Task: estimate the r²SCAN result for In₄Pd₅Hf (P4/mmm, no. 123).
Answer: interband ε2 (0.5 eV) 63, interband ε2 (0.75 eV) 40, interband ε2 (1 eV) 35, interband ε2 (1.25 eV) 24, interband ε2 (1.5 eV) 20 and interband ε2 (2 eV) 10

Task: estimate the r²SCAN result for RuCuAl2 (Cmme).
Answer: interband ε2 (3 eV) 14 and interband ε2 (5 eV) 13

Task: estimate the r²SCAN result for Sr2Pt3CuGe4 (P-4m2).
Answer: interband ε2 (3 eV) 6.9 and interband ε2 (5 eV) 6.2

Task: estimate the r²SCAN result for Hf4NiAs (I422).
Answer: interband ε2 (0.5 eV) 72, interband ε2 (0.75 eV) 63, interband ε2 (1 eV) 45, interband ε2 (1.25 eV) 37, interband ε2 (1.5 eV) 23 and interband ε2 (2 eV) 17